r2SCAN + SOC gives monoclinic C15H12BrN3O [P21] an energy separation of the spin-split valence bands of 1 meV and a conduction-band spin splitting of 2 meV.